Calculated properties

hexagonal CsMgCl$_{3}$ (P6$_{3}$/mmc) / DFT (LDA) / lowest q = 0 optical phonon frequency ν$_{opt}$ (minus sign if imaginary): 47.57 1/cm
MnSnO$_{4}$ (Cmmm) / DFT-PBE / lowest q = 0 optical phonon frequency ν$_{opt}$ (minus sign if imaginary): 88.56 1/cm
zinc-blende CdO, -2% biaxial strain in the (110) plane / MACE-MPA-0 (machine-learned potential) / lowest q = 0 optical phonon frequency ν$_{opt}$ (minus sign if imaginary): 311.4 1/cm
WS3 (P4/nmm) / rev-vdW-DF2 / lowest q = 0 optical phonon frequency ν$_{opt}$ (minus sign if imaginary): -101.2 1/cm
Ta$_{3}$Mo$_{3}$N$_{4}$ (P4mm) / DFT-PBE / lowest q = 0 optical phonon frequency ν$_{opt}$ (minus sign if imaginary): 74.20 1/cm
YGa$_{2}$N$_{3}$ (P-3m1), on the lattice of YSc2N3 / PET-MAD-S 1.6+D3(BJ) (machine-learned potential) / lowest q = 0 optical phonon frequency ν$_{opt}$ (minus sign if imaginary): -240.3 1/cm
PbHg$_{2}$I$_{6}$ (R3m) / MACE-MPA-0+D3(BJ) (machine-learned potential) / lowest q = 0 optical phonon frequency ν$_{opt}$ (minus sign if imaginary): 11.06 1/cm
AgGaSSe (P-6m2) / PBE+D3(BJ) / lowest q = 0 optical phonon frequency ν$_{opt}$ (minus sign if imaginary): -27.29 1/cm
SnSe, two-dimensional structure, +2.25% biaxial strain in its plane / DFT-PBE / lowest q = 0 optical phonon frequency ν$_{opt}$ (minus sign if imaginary): 48.20 1/cm
HfZrSO (P3m1) / SevenNet-0 (machine-learned potential) / lowest q = 0 optical phonon frequency ν$_{opt}$ (minus sign if imaginary): 80.85 1/cm
HfVTiN$_{3}$ (P3m1) / MACE-MPA-0 (machine-learned potential) / lowest q = 0 optical phonon frequency ν$_{opt}$ (minus sign if imaginary): 107.5 1/cm
rhombohedral Bi2Se3 (R-3m) / PBE+D3 / lowest q = 0 optical phonon frequency ν$_{opt}$ (minus sign if imaginary): 41.94 1/cm
B2 ScAl (Pm-3m), +3% biaxial strain in the (111) plane / PET-OMAD-S (machine-learned potential) / lowest q = 0 optical phonon frequency ν$_{opt}$ (minus sign if imaginary): 255.6 1/cm
K2Ag2SeTe (P4mm), +1% biaxial strain in the (001) plane / DFT-PBEsol / lowest q = 0 optical phonon frequency ν$_{opt}$ (minus sign if imaginary): 17.47 1/cm
Ba2ZrSnO6 (P4/mmm) / rigid-ion Morse (force field) / lowest q = 0 optical phonon frequency ν$_{opt}$ (minus sign if imaginary): 97.14 1/cm
CaMgH4 (P21/m), -2.25% biaxial strain in the (010) plane, other dimensions held / PET-OMat-S (machine-learned potential) / lowest q = 0 optical phonon frequency ν$_{opt}$ (minus sign if imaginary): 103.5 1/cm